First-principles data

According to DFT-PBE, a Ge dopant on a Bi site in Bi₂O₂Se (bismuth oxyselenide) (I4/mmm, #139) (substitution level 1/10) (remark: doubtful) has an energy of substitution of 1.0 eV.
According to PBEsol+D3(BJ), Cd substituting for Ga in InGaSe2 (P-3m1) (under -1.2% of biaxial strain in the (0001) plane, 1 in 8) (remark: doubtful: it includes the strain energy of another functional's geometry) has an energy of substitution of 0.7 eV.
At the PBE+D3(BJ) level, a Si dopant on an In site in thortveitite-type indium germanate (substitution level 1/6) (remark: doubtful: it includes the strain energy of another functional's geometry) shows an energy of substitution of -1.6 eV.
At the DFT-PBE level, F substituting for O in ZnCr2O4 (I41/amd) (1 in 16) shows an energy of substitution of 1.2 eV.
At the MACE-MPA-0 (machine-learned potential) level, an As dopant on a Se site in Sn₃SeTe₂ (P-3m1, #164) (substitution level 1/4) shows an energy of substitution of 0.9 eV.
According to DFT-PBEsol, a Zn dopant on a Cu site (site 2 of 3) in Al₈Cu₃Ru (C222, #21) (substitution level 1/9) (remark: doubtful: it includes the strain energy of another functional's geometry) has an energy of substitution of 0.4 eV.
At the DFT-PBE level, a Cr dopant on a Mo site in MoTaS₄ (P-6m2, #187) (1-in-4 doping, with +1% equibiaxial strain parallel to (0001)) (remark: doubtful: it includes the strain energy of another functional's geometry) shows an energy of substitution of 1.0 eV.
At the PET-MAD-S 1.6 (machine-learned potential) level, a Lu dopant on a Sr site in Cu₄SrAs₂ (R-3m, #166) (substitution level 1/4) shows an energy of substitution of 0.3 eV.
According to PBE+D3(BJ), Sb substituting for S in Ga4TeSSe2 (P3m1) (1 in 4) (remark: doubtful) has an energy of substitution of 1.8 eV.
At the DFT (LDA) level, a K dopant on a Cs site in Rb₃CsH₄ (Pm-3m, #221) (substitution level 1/4) (remark: doubtful: it includes the strain energy of another functional's geometry) shows an energy of substitution of -0.2 eV.
According to DFT-PBEsol, Sb substituting for Ge (site 3 of 3) in Ge3Si3N8 (Pm) (1 in 6) has an energy of substitution of 4.2 eV.
According to MACE-MPA-0+D3(BJ) (machine-learned potential), a Bi dopant on a W site (next to 6 S) in WSSe (P-6m2, #187) (substitution level 1/8) has an energy of substitution of 4.8 eV.